DFT results

[DFT (r2SCAN)] ZrN (zirconium mononitride) in Fm-3m, #225, Sb diffusing by the vacancy mechanism, replacing zirconium, with a zirconium-site vacancy as its partner: net atomic charge of Sb from Bader analysis, lowest-energy state = 1.52 e, magnetic moment of the antimony atom in the minimum-energy configuration = 0 Bohr magnetons, defect relaxation volume in the ground state = 2.9 Å³, closest Sb-N contact in the lowest-energy structure = 2.15 Å
[DFT (r2SCAN)] TiSi2 (titanium disilicide) in Fddd, #70, Sb diffusing by the vacancy mechanism, replacing silicon, with a silicon-site vacancy as its partner, axes labelled in order of increasing length a, b, c: net atomic charge of Sb from Bader analysis, lowest-energy state = -0.58 e, magnetic moment of the antimony atom in the minimum-energy configuration = 0 Bohr magnetons, defect relaxation volume in the ground state = 8.6 Å³, closest Sb-Ti contact in the lowest-energy structure = 2.61 Å, closest Sb-Si contact in the lowest-energy structure = 2.75 Å
[DFT (r2SCAN)] Nb2N in P-31m, added Sb atom, having taken the site of one N, which it pushed off: Sb Bader charge = -0.97 e, local magnetic moment on Sb = 0 Bohr magnetons, relaxation volume = 29.0 Å³, shortest Sb-Nb interatomic distance = 2.54 Å, shortest Sb-N interatomic distance = 2.95 Å
[DFT (r2SCAN)] TaC in Fm-3m, Sb migration by the vacancy mechanism, on Ta's site, paired with a vacancy of Ta: net atomic charge of Sb from Bader analysis, lowest-energy state = 1.82 e, magnetic moment of the antimony atom in the minimum-energy configuration = 0 Bohr magnetons, defect relaxation volume in the ground state = 2.8 Å³, closest Sb-C contact in the lowest-energy structure = 2.17 Å
[DFT (PBEsol)] Fe (iron) in Im-3m, #229, decohesion at a (100) layer of antimony atoms substituting for iron, 1 Sb per 4 primitive in-plane unit cells (planar density 3.22 × 10¹⁴ cm⁻²), electrically neutral cell, cleaved between layers initially 1.39 Å apart, Sb on the relaxed fracture surface: Sb Bader charge = -0.14 e, shortest Sb-Fe interatomic distance = 2.685 Å, height of antimony relative to the outermost substrate atom = 0.48 Å, local magnetic moment on Sb = 0.05 Bohr magnetons
[r2SCAN+rVV10] Sb adatom on free-standing 1H-MoTe2 monolayer with a Mo monovacancy, in its adsorbed configuration: q_Bader(Sb) = 0.35 e, site-projected moment of Sb (Hirshfeld scheme) = 0.01 Bohr magnetons, total spin moment M_tot = 1 Bohr magnetons, nearest-neighbor Sb–Te distance = 2.75 Å